DFT results

r²SCAN run on SrPd2GeAs (I4mm) finished: incompressibility = 90 GPa